Calculated properties

| Formula | Space group | Functional | Remark | E_form [eV atom⁻¹] |
|---|---|---|---|---|
| monoclinic Ba₄Bi₄GeSn | No. 8 | r²SCAN+D3(BJ) | doubtful: it includes the strain energy of another functional's geometry | -0.82 |